First-principles data

Within r²SCAN+U, Mg1 Mn1 O4 Zn2 (I-42m, tetragonal) is found to have an average spin moment per Mn atom including induced moments of 5 μ_B.
BaLaCu2O5 (P4/mmm) was studied in r²SCAN, where its average spin moment per Cu atom including induced moments equals 1.06 μ_B.
Mg4 Mn1 O5 (C2/m, monoclinic) was studied in r²SCAN, where its average spin moment per Mn atom including induced moments equals 4.97 μ_B.
F6 Hg2 Ni2 O1 (Fd-3m, cubic) was studied in r²SCAN+U, where its average spin moment per Ni atom including induced moments equals 2 μ_B.
Within r²SCAN+U, Tutton's salt Cs2Fe(SO4)2·6H2O is found to have an average spin moment per Fe atom including induced moments of 4 μ_B.
Co1 Cu2 O7 Sr2 Y1 (Fmmm, orthorhombic) was studied in r²SCAN, where its average spin moment per Cu atom including induced moments equals 0.63 μ_B and its average spin moment per Co atom including induced moments equals 3.95 μ_B.
Ba2 Ir1 K1 O4 (I4/mmm, tetragonal) was studied in r²SCAN, where its average spin moment per Ir atom including induced moments equals 1.97 μ_B.
CaLaMg2Co (P4/mmm) was studied in r²SCAN (remark: With all its spins parallel, the crystal lies 18 meV per spin above this order in r2SCAN, which is far less than in the model. So its spins don't follow the model, and none of these values can be relied on), where its average spin moment per Co atom including induced moments equals 0.47 μ_B.
Within r²SCAN+U, Eu1 Sr1 Te2 (R-3m, rhombohedral) is found to have an average spin moment per Eu atom including induced moments of 6.97 μ_B.
Within r²SCAN, Ca3 Fe1 N3 (Cmcm, orthorhombic) (remark: Some of its fitted couplings may be false, so none of these values can be relied on) is found to have an average spin moment per Fe atom including induced moments of 3 μ_B.
Within r²SCAN+U+rVV10, Cl6 Cr1 K1 Y1 (C2/c, monoclinic) is found to have an average spin moment per Cr atom including induced moments of 4 μ_B.
Within r²SCAN, Rh1 V1 (Cmmm, orthorhombic) (remark: With all its spins parallel, the crystal lies 3.9 meV per spin above this order in r2SCAN, which is far less than in the model. So its spins don't follow the model, and none of these values can be relied on) is found to have an average spin moment per V atom including induced moments of 0.44 μ_B.
Within r²SCAN, Cs1 F6 Ni2 (Fd-3m, cubic) is found to have an average spin moment per Ni atom including induced moments of 1.5 μ_B.
Cd1 Cl8 Ir1 Na2 (P2/m, monoclinic) was studied in r²SCAN+rVV10, where its average spin moment per Ir atom including induced moments equals 1 μ_B.
Within r²SCAN+U, EuAg4Sb2 (R-3m) is found to have an average spin moment per Eu atom including induced moments of 7.04 μ_B.
Within r²SCAN+U, Ni2TiO4 (Fd-3m) is found to have an average spin moment per Ni atom including induced moments of 2 μ_B.
C1 Cu1 Na2 O7 S1 (P21/m, monoclinic) was studied in r²SCAN+U, where its average spin moment per Cu atom including induced moments equals 1 μ_B.
Within r²SCAN, Ir1 Mg1 Rh1 V1 (P4mm, tetragonal) is found to have an average spin moment per V atom including induced moments of 0.89 μ_B.
Ca1 O3 V1 (C2/c, monoclinic) was studied in r²SCAN+U, where its average spin moment per V atom including induced moments equals 1 μ_B.
C1 Ca1 Cu1 Fe1 (P4/nmm, tetragonal) was studied in r²SCAN (remark: With all its spins parallel, the crystal lies 0.96 meV per spin above this order in r2SCAN, which is far less than in the model. So its spins don't follow the model, and none of these values can be relied on), where its average spin moment per Fe atom including induced moments equals 0.89 μ_B.
La4CuZnRh2O12 (P-1) was studied in r²SCAN+U, where its average spin moment per Cu atom including induced moments equals 1 μ_B.
Within r²SCAN+U, Cr1 Ge1 O6 Ti1 (P42nm, tetragonal) is found to have an average spin moment per Cr atom including induced moments of 2 μ_B.
Al2 Hf1 Sc1 (Cmmm, orthorhombic) was studied in r²SCAN, where its average spin moment per Sc atom including induced moments equals 0.54 μ_B.
Within r²SCAN, Ti1 W2 (P-3m1, trigonal) is found to have an average spin moment per Ti atom including induced moments of 0.43 μ_B.
gadolinium chloride (Cmcm, orthorhombic) was studied in r²SCAN+rVV10, where its average spin moment per Gd atom including induced moments equals 7 μ_B.
Ag3 Cs1 Gd2 Se5 (Cmcm, orthorhombic) was studied in r²SCAN+rVV10, where its average spin moment per Gd atom including induced moments equals 7 μ_B.
Ag1 F7 Na3 (Cm, monoclinic) was studied in r²SCAN, where its average spin moment per Ag atom including induced moments equals 1 μ_B.
Within r²SCAN+U, La2FeAlO6 (R-3) is found to have an average spin moment per Fe atom including induced moments of 5 μ_B.
Within r²SCAN, YPd2F8 (C2/m) is found to have an average spin moment per Pd atom including induced moments of 0.45 μ_B.
Within r²SCAN, Cs2 Fe2 K4 O5 (C2/m, monoclinic) is found to have an average spin moment per Fe atom including induced moments of 3.89 μ_B.
Within r²SCAN+U, SrNi2(PO4)2·2H2O (C2/m, monoclinic) is found to have an average spin moment per Ni atom including induced moments of 2 μ_B.
Within r²SCAN+U, Mn1 O6 Sc2 Ti1 (P21/c, monoclinic) is found to have an average spin moment per Mn atom including induced moments of 5 μ_B.